DFT results

DFT-r2SCAN gives Cd2V2O7 (C2/m) a ΔEf of -2.17 eV atom⁻¹.